According to HSE06 ΔSCF on r2SCAN geometries, a Ga atom (with a share of the trapped electrons; neighbours O at 1.86, 1.88 and 2.03 Å; nearest metal Ga at 2.55 Å; 1.73 Å from the defect) at an O vacancy holding one H (charge -1; as H on metal; the missing O was bonded to 3 Ga; nearest metals Ga at 1.6 Å, Ga at 1.7 Å, Ga at 2.2 Å, Zn at 3.3 Å and Ga at 3.5 Å) in amorphous Ga-Zn oxide (Ga:Zn = 2:1) (remark: not checked against measurements; a learned potential made the glass; metals trap two of the electrons; without the cell's charged background, about 0.2 eV higher per unit of positive charge) has a Ga 2p BE shift vs. mean Ga BE of the defect-free film of -0.49 eV.